Simulation summary

Zn5Sr in Cmcm, No. 63 was studied in r2SCAN meta-GGA, where its resistivity times mean free path along worst axis equals 17.6 ×10⁻¹⁶ Ω m².